compound; space group; theory; resistivity times mean free path along worst axis [×10⁻¹⁶ Ω m²]
ScCu2Au8; C2/m, No. 12; r2SCAN meta-GGA; 18.2
V4W2C3As3; C2/c; r2SCAN meta-GGA; 15.3